According to HSE, Cu2SiO4 in I-42m, tetragonal has a calculated smallest direct gap of 3.64 eV.